Computed values

Ru2Al3 (space group #139), ε_biax = -1% in the (001) plane
functional: revTPSS
density of states within about 0.2 eV of the Fermi energy: 0.269 states/eV per atom

LaMgGa4 (space group P6/mmm)
functional: DFT-PBEsol
ΔEf: -0.48 eV per atom

CaGe4O4 (space group #141)
functional: BEEF-vdW
remark: doubtful: it relaxed to a cell whose proportions differ from the given one's by over 8%
volume per atom: 24.3 A^3/atom

Ti2NiCd5 (space group I4/mmm)
functional: hybrid DFT (HSE06)
ΔEf: 0.05 eV per atom

ordered Ge1.5Si1.5C2 (space group #44), +2.25% [010]/[100] shear strain
functional: DFT-PBEsol
R(589 nm): 19.05 %
real part of the complex refractive index at 589 nm: 2.405
extinction coefficient at 589 nm: 0.538
real part of the complex refractive index at 193 nm: 2.403
extinction coefficient at 193 nm: 2.806

Ir2Co2PdAl5 (space group #12)
functional: DFT-PBEsol
ΔEf: -0.74 eV per atom

Hf3Zr2TiCu6 (space group #35)
functional: DFT-PBEsol
density of states within about 0.4 eV of the Fermi energy: 0.558 states/eV per atom

ZnSnO3 (space group R32)
functional: SevenNet-l3i5 (machine-learned potential)
lowest q = 0 optical phonon frequency ν_opt (minus sign if imaginary): 80.29 cm^-1

TaCu3 (space group #225)
functional: HISS
calculated band gap: 0.00 eV

Ca2TiSnO6 (space group #225)
functional: DFT (r2SCAN)
remark: doubtful
average electron effective mass: 2.30 m_e

C4H20Cl6Ir2O6 (space group #2), ε_biax = -1.6% in the (001) plane
functional: SevenNet-0+D3(BJ) (machine-learned potential)
E_strain: 0.476 meV/atom
direction-averaged in-plane stress σip (positive for tension): -0.419 GPa

MgCd5S3Te3 (space group P3m1)
functional: DFT (r2SCAN)
harmonic average of the effective mass of holes over crystal directions: 0.317 m_e